When RbCsCd2As2 (P-3m1) (on the lattice of RbCsZn2As2) is calculated with SevenNet-l3i5 (machine-learned potential) (remark: without LO-TO splitting), the top zone-centre optical mode is 234 cm-1. We ran PET-OMAD-S (machine-learned potential) on Ti3MoN4 (P-6m2) (remark: without LO-TO splitting) and found that its top zone-centre optical mode is 613 cm-1. When TaNb3V6Al2 (R3m) is calculated with PET-OMat-S (machine-learned potential), the isotropic shear modulus μ (Hill approximation) is 60.51 GPa, the E_Hill is 162.2 GPa, the highest Γ-point phonon frequency of the simulation cell is 445.9 cm-1, the alloy formation enthalpy from the R-3m parent compounds Nb2V3Al and Ta2V3Al is -0.649 meV atom⁻¹, the ν_VRH is 0.340 and the polycrystalline longitudinal sound velocity is 5.816 km s⁻¹. We ran EAM (force field) on WAl3 (Pm-3m) (remark: without LO-TO splitting) and found that its top zone-centre optical mode is 283 cm-1. When Co2PdNi2 (C2/m) is calculated with SevenNet-0 (machine-learned potential), the mean atomic volume is 11.9 Å³/atom. When RuTaO4 (I41md) is calculated with SCAN, the net magnetization is 0.17 μB/atom. When Hf2Ge (I4/mcm) (-2% biaxial strain in the (001) plane) is calculated with PBEsol, the mean atomic volume is 18.3 Å³/atom. We ran SevenNet-l3i5 (machine-learned potential) on Rb2SeF4Br2 (I4/mmm) and found that its K_0 is 14 GPa. When TiNiAl4 (Amm2) is calculated with r2SCAN+rVV10, the mean atomic volume is 14.3 Å³/atom. We ran HSE06 on LaPt4Pd (P-6m2) and found that its calculated E_gap is 0.00 eV. We ran PBE0 on In5Ga2As7 (R3m) and found that its calculated minimum direct band gap is 0.954 eV. When BaLaPd2P2 (P-3m1) is calculated with HSE06, the calculated E_gap is 0.00 eV. We ran GW (G0W0 from HSE06) on Zn3Se2Te (C222) and found that its calculated minimum direct band gap is 1.442 eV. We ran LDA (VWN) on WPtMo2S8 (P-6m2) and found that its density of states N(E) averaged over approximately E_F ± 0.4 eV is 0.241 states/eV per atom. When SnHfSiGeO7 (P1) (-1.2% uniaxial strain along [001]) is calculated with AK13, the average ε_∞ is 3.701 and the long-wavelength refractive index n_∞ averaged over polarisation directions is 1.924. When V2Ni2PtPd (Pmm2) (-1.5% biaxial strain in the (100) plane, other dimensions held) is calculated with LDA, the density of states N(E) averaged over approximately E_F ± 0.2 eV is 0.834 states/eV per atom. When La2Rh3Pt (R-3m) is calculated with HISS+SOC, the mean atomic volume is 18.7 Å³/atom. We ran r2SCAN+rVV10 on MnZn3Te4 (P-42m) (-0.8% biaxial strain in the (110) plane) and found that its calculated E_gap is 1.71 eV. We ran r2SCAN-L on Ge4Si (C2/m) and found that its calculated E_gap is 0.61 eV. Measurements on Ge0.8Si0.2 (alloy, Fd-3m) find a band gap of 0.86 eV (single crystal). We ran PBEsol on SrCuN (P42/mmc) (remark: without LO-TO splitting) and found that its top zone-centre optical mode is 649 cm-1. When V6GaSb (Pm-3) (on the lattice of V6SnSb) is calculated with r²SCAN, the density of states N(E) averaged over approximately E_F ± 0.2 eV is 1.494 states/eV per atom. We ran vdW-DF-cx on KAgF2 (P63/mmc) (+1.5% biaxial strain in the (11-20) plane) and found that its mean atomic volume is 16.9 Å³/atom. When GaAl3As3Sb (P3m1) (-1.2% biaxial strain in the (0001) plane) is calculated with PBEsol (remark: without LO-TO splitting), the top zone-centre optical mode is 377 cm-1. We ran GFN1-xTB (tight binding) on GeSi7 (P-4m2) (-3% uniaxial strain along [001]) and found that its calculated E_gap is 0.26 eV.